Calculated properties

[optB88-vdW//rev-vdW-DF2] cleavage of adsorbed TaNI4 into adsorbed TaI4 and one N adatom on the N-terminated (10-11) face of epsilon-TaN (remark: this method puts whole depositions too far uphill): reaction energy (each species adsorbed separately) = 0.69 eV
[r2SCAN+rVV10//rev-vdW-DF2] CHCHCHCHCC* → CCHCHCHCC* + H* on the Si-terminated tetragonal WSi2(112) surface (remark: not checked against measurements; the surface itself rearranges): reaction energy (each species adsorbed separately) = -0.21 eV
[HSE06-D3(BJ)//r2SCAN+rVV10 with a CCSD(T) cluster correction] Cl-covered Si(001)-2×1 with rebonded SB steps, reaction Si2H6(g) + Cl* → SiH3* + SiH3Cl(g) (exchange with a surface group; the two bonds swap partners) at a surface Si atom that is rebonded to a step, in-plane supercell area 4.73 nm² (remark: not checked against measurements; other bonds change too; the product isn't quite the equation's): reaction energy (from the separated reactants to the separated products) = -0.40 eV, reaction energy (from the separated reactants to the adsorbed products, before desorption) = 1.38 eV
[rev-vdW-DF2//r2SCAN+rVV10] α-AlF3(01-12) decorated with a single added AlF3 unit, ligand transfer F* + SiBr4 → Br* + SiFBr3, which hands Br to the added Al atom (originally bonded to 5 F), 1.92 nm² slab cell (remark: not checked against measurements; the product has a lower form): reaction energy (from the separated reactants to the separated products) = 0.13 eV, desorption energy of the gaseous product = 0.45 eV
[RPBE//rev-vdW-DF2] *SiH2Br2 → *SiHBr2 + *H over Mo(111) (remark: not checked against measurements): reaction energy (each species adsorbed separately) = -2.23 eV
[rev-vdW-DF2] reaction chain-C6* → CCCC* + C2* on Ni-terminated δ-Ni2Si(100) (axes b < a < c), chain-C6: a chain of bare carbon atoms (remark: not checked against measurements): reaction energy (each species adsorbed separately) = 0.45 eV
[r2SCAN+rVV10//rev-vdW-DF2] reaction Rh(C2H4)2(Cp)* + H* → Rh(C2H4)2* + CpH* on Rh(211) (remark: this method puts whole depositions too far uphill; a pose with a barely broken bond is lower; the slab's lower magnetic state isn't used): reaction energy (each species adsorbed separately) = -1.33 eV
[RPBE//rev-vdW-DF2] *SiCl4 → *SiCl3 + *Cl over Ir(111) (remark: not checked against measurements): reaction energy (each species adsorbed separately) = -0.87 eV